{"compound": "Ta2WMoSi8", "space_group": "Cmm2", "method": "PET-OMat-S (machine-learned potential)", "ΔEf [eV per atom]": -0.4}
{"compound": "InGa3Se4", "space_group": "P3m1", "system": "Bi substituting for Se (site 4 of 4), 1 in 16", "method": "r²SCAN+D3(BJ)", "calculated width of the largest electronic gap close to EF [eV]": 0.783, "calculated HOMO-LUMO energy gap ΔEHL [eV]": 0.000}
{"compound": "BiSbSeTe2", "space_group": "No. 11", "system": "two-dimensional crystal, thickness of 2 layers", "method": "HSEsol", "E_vac − E_CBM [eV]": 4.6}
{"compound": "ordered Al0.5Ga1.5P0.5Sb0.5Bi", "space_group": "No. 8", "method": "LAK", "remark": "doubtful: it includes the strain energy of another functional's geometry", "ΔEf [eV per atom]": -0.1}